WC gives the (11-20) surface of CuPt-ordered AlGaAs2 in R3m (6.1 Å film) a calculated band-gap energy of 0.34 eV.

r2SCAN predicts that a thin film exposing the (100) face of MnO2 (around 9 angstroms thick, outermost oxygen swapped out for selenium) has a workfunction of 5.54 eV.

LDA predicts that the (010) TaGeSi surface in Fdd2 (thickness t = 10.9 Å) has a density of states within about 0.2 eV of the Fermi energy of 0.619 states/eV per atom.

PBEsol gives the (110) surface of CaYAsS in P4/mmm (11.4 Å film) a surface energy σ of 0.66 J/m².

r²SCAN0 gives neutral Vac_Se (next to 1 Cd and 3 Hg) in ordered Cd0.5Hg0.5Se in P3m1 (simulation box of 36 atoms) a calculated largest energy gap near the Fermi level of 2.243 eV and a calculated HOMO-LUMO energy gap ΔEHL of 2.243 eV.

PBEsol predicts that the (110) β-HgS surface in F-43m (thickness t = 10.4 Å) has an electron affinity of 5.01 eV.

PBEsol gives the (110) ordered Ta0.25Nb0.75 surface in Fm-3m (thickness t = 6.9 Å) a surface energy σ of 2.40 J/m².

PBEsol predicts that neutral Vac_N (next to 2 Ga and 2 In) in AlGaInN3 in Imm2 (simulation box of 30 atoms) has a mean outward NN displacement Δr around the defect of -0.047 Å and a maximum change in position of a host atom of 0.216 Å.

PBE predicts that the (110) surface of B2 CoGa in Pm-3m (8.1 Å film) has an average nearest-neighbor distance of 2.463 Å, a separation of the film's two opposite outermost atomic planes of 6.506 Å and a separation of the closest pair of atoms of 2.423 Å.

LDA gives the (11-20) CrKS2 surface in R-3m (thickness t = 7.2 Å) a net magnetization of 0.75 μB per atom.

LDA predicts that Ga_Pb in scotlandite (PbSO3) (1/6 substitution) (remark: doubtful: it includes the strain energy of another functional's geometry) has an energy of substitution of 1.99 eV.

PBEsol predicts that the (11-20) surface of Ti2N in R-3m (6.0 Å film) has a density of states within about 0.2 eV of the Fermi energy of 1.046 states/eV per atom.

PBEsol gives Ba4Si7Ge in C2 a density of states within about 0.4 eV of the Fermi energy of 0.329 states/eV per atom and an enthalpy of mixing ΔH_mix from the I41/amd end members BaGe2 and BaSi2 of 1.215 meV per atom.

HSE06 predicts that neutral H_i in Si3Ge2Sn in P3m1 (simulation box of 24 atoms) has a calculated largest energy gap near the Fermi level of 0.323 eV and a calculated HOMO-LUMO energy gap ΔEHL of 0.000 eV.

LDA gives a sheet of TeSeO6 in C2 (2 layers) an electron affinity of 6.84 eV.

RPBE gives the (100) surface of TiTaGeSi3 in C2 (8.5 Å film) (remark: doubtful: it includes the strain energy of another functional's geometry) a surface energy σ of 1.66 J/m².

PBE gives the (110) surface of WAlAs in I4mm (9.3 Å film) a workfunction of 4.10 eV.

PET-OMat-S (machine-learned potential) gives the (110) NiPdGe2 surface in Pmm2 (thickness t = 4.8 Å) a surface energy σ of 0.57 J/m².

r2SCAN gives neutral P_Si (4-fold site) in Hf3Si3P8 in C2 (simulation box of 28 atoms) a mean outward NN displacement Δr around the defect of -0.071 Å and a maximum change in position of a host atom of 0.105 Å.

PET-OMAD-S (machine-learned potential) predicts that the (11-20) ordered Sn0.25Si0.25Ge0.5 surface in R3m (H-passivated thin film, t = 8.3 Å) has a γ (relative to bulk and molecular H2) of 0.233 J/m².

PBEsol predicts that the (001) RhRu surface in C2/m (thickness t = 12.3 Å) has a density of states within about 0.2 eV of the Fermi energy of 1.337 states/eV per atom.

PBE gives the (100) surface of HfCoNiSi2 in I-4m2 (5.5 Å film) a density of states within about 0.2 eV of the Fermi energy of 0.989 states/eV per atom.

GFN1-xTB (tight binding) predicts that neutral Vac_C in CSi7 in Amm2 (simulation box of 32 atoms) has a density of states within about 0.4 eV of the Fermi energy of 0.325 states/eV per atom.

MACE-MPA-0 (machine-learned potential) gives ordered Ba0.75Sr0.25O in Pm-3m a maximum zone-centre phonon frequency ω_max of the modelled cell of 221.4 cm⁻¹.

rVV10 gives the (100) Co2ThSi2 surface in I4/mmm (thickness t = 6.0 Å) a net magnetization of 0.00 μB per atom.

PBEsol predicts that a neutral Cl vacancy in Cs2ScAgCl6 in Fm-3m (30-atom cell, from the pure elements) has an energy of formation of 3.65 eV.

HSE03 gives the (11-20) C2Si surface in P3m1 (thickness t = 7.3 Å) a workfunction of 4.77 eV.

PET-MAD-S 1.6 (machine-learned potential) predicts that Hf substituting for Ti in Ti3Pt in Pm-3n (1 in 24) has an energy of substitution of 0.33 eV.

PBEsol predicts that the (001) CoWB surface in Pnma (thickness t = 13.1 Å) has a density of states within about 0.2 eV of the Fermi energy of 0.577 states/eV per atom.

PBEsol+D3(BJ) gives the (11-20) AlBN2 surface in R3m (thickness t = 7.1 Å) a calculated minimum direct energy gap of 2.311 eV.

HSE06@PBE predicts that SnGeSTe in R3m has a calculated minimum direct energy gap of 0.259 eV.

r²SCAN+rVV10 predicts that a sheet of HfPtS4 in P2/m (2 layers) (remark: doubtful: the cells may differ in a second way, such as a distortion that only some of them made, so their differences needn't come from the stated change) has an ionisation energy of 6.49 eV.